Simulation summary

Task: estimate the r2SCAN result for the a-Al₂O₃–crystalline NbTaC₂ interface, with 7 O/nm² at the interface (remark: a learned potential made the glass).
Answer: metal work function after separation from the dielectric 5.039 eV

Q: What does r2SCAN give for the a-ZrO₂–crystalline TiVN₂ interface, with 7 O/nm² at the interface (remark: a learned potential made the glass; this method failed its lab check)?
A: The effective work function of the metal on the dielectric is 3.866 eV.

Q: What does r²SCAN+rVV10 give for F4̄3m CdSe (100) covered by P4̄m2 InGaSb₂ (001) [zincblende (100)], lattice match 3 (remark: not checked against measurements)?
A: The Ev(film) - Ev(substrate) is 1.19 eV and the Ec(film) - Ec(substrate) is 0.13 eV.

Task: estimate the r²SCAN+rVV10 result for P4/mmm CoPt(100) on R-3m KTbS2(10-11) (remark: this method failed a lab check: work of separation).
Answer: ideal work of separation (W_sep) 1.36 J/m^2

Task: estimate the r2SCAN result for an In/O-terminated diamond (100) stack.
Answer: interfacial energy σ -2.38 J/m^2

Q: What does r²SCAN+rVV10 give for the tetragonal zirconia-type ZrO₂ (101)/Pt (111) interface (remark: this method failed a lab check: a work of adhesion's change between two substrates)?
A: The separation work is 1.31 J/m^2, the min(W_sep, 2γ_metal) is 1.31 J/m^2 and the contact angle is 112 degrees.

Task: estimate the r²SCAN+rVV10 result for Sr(001) on CaF2(110) (fluorite structure).
Answer: interfacial distance 2.13 Å

Task: estimate the r2SCAN result for the a-Al₂O₃–Pb₃Ti interface (remark: a learned potential made the glass; this method failed a lab check: effective work function on HfO₂).
Answer: effective work function of the metal on the dielectric 3.926 eV